Computed values

Formula & Space group & System & Theory & Remark & Result & measured \\
\hline
beta-brass (ZnCu) & - & - & DFT (PBE) & doubtful & avg. Fermi velocity v$_F$ 13.54 10⁵ m/s & - \\
Co$_6$WTa & P4/mmm & biaxially strained by -0.8% in the (001) plane & CHGNet 0.3.0 (machine-learned potential) & - & volume per atom 11.8 A^3/atom & - \\
MgPb3ZnTe5 & Cm & - & DFT (PBEsol) & - & calculated E$_g$ 0.36 eV & - \\
ordered PtS$_{0.75}$Se$_{1.25}$ & P3m1 & P3m1-ordered, unlike-pair fraction 25% & rev-vdW-DF2 & - & volume per atom 19.6 A^3/atom & - \\
PtZrPb$_3$S$_7$ & I4mm & - & DFT (PBEsol) & doubtful & electronic DOS in a window of about ±0.4 eV centered on the Fermi energy 0.244 states/eV per atom & - \\
GeSi$_2$N$_4$ & Pm & - & HSE06@PBE & - & calculated E$_g$ 5.02 eV & - \\
InSb$_3$S$_6$ & - & atomically thin sheet & HSE06@PBE & doubtful & ionisation energy 5.84 eV & - \\
AlGaO$_3$ & R32 & biaxially strained by +1.5% in the (0001) plane & DFT (PBEsol) & - & volume per atom 9.3 A^3/atom & - \\
rock-salt RbI & - & - & PBEsol0 & - & calculated direct band gap 5.293 eV & band gap 6.3 eV (rock salt, mostly low-temperature values) \\
ZnHgCd$_2$S$_4$ & P3m1 & P3m1-ordered, unlike-pair fraction 30% & Stillinger-Weber (force field) & - & C$_{44}$ 30.47 GPa; highest Gamma-point phonon wavenumber of the calculated cell 441.6 cm^-1; E$_{rel}$ (reference: P3m1 ordering, 40% unlike pairs) -0.230 meV atom⁻¹ & - \\
ZrMoCS & P-6m2 & on the lattice of TiMoCS & DFT (PBE) & - & calculated E$_g$ 0.00 eV & - \\
GaVC2 & P63mc & - & RPBE & - & E$_f$ 0.32 eV atom⁻¹ & - \\